formula & system & method & remark & net areal density of Mo atoms added per cycle at 100 °C [atoms/nm²] \\
\hline
molybdenum thermal ALD on the Mo(321) surface by alternating MoO₂I₂ and B₂H₆ pulses & doses: 10 Pa for 2 s then 100 Pa for 10 s, with 5 s purges & a mean-field microkinetic model on r2SCAN+rVV10//rev-vdW-DF2 (worse than guessing on published processes) & this model missed its lab check; every site acts as a step edge in the model; saturation is unsure, as dense layers rebuild the surface; no growth of Mo, with solid B2O3 favoured; that may be false, as this functional puts deposition too far uphill & 0.00 \\